Computed values

BaS₂ (C2/c, monoclinic), neutral O interstitial defect, supercell size: 24 atoms, chemical potential limit: S-rich by r2SCAN+rVV10 -> E_f -1.19 eV
HfSSe, neutral Hf vacancy in a sheet, 36-atom cell, from the pure elements by SevenNet-l3i5+D3(BJ) (machine-learned potential) -> E_f 7.49 eV
TiO₂ (Pnma, orthorhombic), N-for-O substitution (2-fold site), site fraction 1/16 by DFT (PBE) (remark: doubtful) -> total magnetic moment per cell 1 μ_B
Ga₃SbAs₂ (P3m1, trigonal), (112̄0) surface plane, 4.2 Å thick film by PET-MAD-S 1.6 (machine-learned potential) -> E_surf 0.49 J m⁻²
VHfS₄ (P2/m, monoclinic), two-dimensional crystal, 1 layer thick by PBE+D3(BJ) -> DOS within ~0.2 eV of E_F 0.456 states/eV per atom, spin polarization around the Fermi energy 91.31 %, largest atomic spin magnetic moment 1.029 μ_B
ordered Hf₀.₅Zr₀.₅O₂ (Pc, monoclinic), (010) surface plane, 10.1 Å thick film by HSE06@PBE -> calculated energy gap 5.23 eV
Si₃GeSn₂ (I4̄m2, tetragonal), (100) surface plane, 4.1 Å slab, dangling bonds saturated with H by PBE0@PBE -> calculated minimum direct energy gap 2.809 eV
TiWAl₆ (C2/m, monoclinic), neutral W-on-Al antisite (next to 8 Al, 1 Ti and 3 W), 24-atom cell, μ_i = μ_i(pure element) by r2SCAN meta-GGA -> E_f 2.34 eV
InB₂P₃ (Imm2, orthorhombic) by PET-OMAD-S (machine-learned potential) -> atomic volume 15.1 Å³/atom
MgCuP (Pnma, orthorhombic) by PET-OMat-S (machine-learned potential) -> atomic volume 14.9 Å³/atom
ordered Ta₀.₈Nb₀.₂N (P6̄m2, hexagonal), Zr-for-Nb substitution, site fraction 1/4 by DFT (PBEsol) (remark: doubtful) -> DOS within ~0.4 eV of E_F 0.134 states/eV per atom
Al6N5P (P3m1), neutral N vacancy (site 2 of 5), 36-atom cell by DFT (PBEsol) -> DOS within ~0.4 eV of E_F 0.165 states/eV per atom
RuRhAl₂ (P4/mmm, tetragonal), neutral vacancy on the Rh sublattice, supercell size: 32 atoms by r2SCAN meta-GGA (remark: doubtful) -> DOS within ~0.4 eV of E_F 0.375 states/eV per atom
Al5P2As3 (Imm2), neutral As vacancy (site 2 of 2), 30-atom cell, from the pure elements by MACE-MPA-0 (machine-learned potential) -> E_f 3.42 eV
ZrSiS (P4/nmm), neutral S vacancy, 24-atom cell, from the pure elements by LAK (remark: doubtful: it includes the strain energy of another functional's geometry) -> E_f 3.56 eV
ZnTe, slab model of the (101̄0) surface, ≈7 Å thick, Te → S substitution at the outermost Te sites by HSE06@PBE -> calculated energy gap 2.75 eV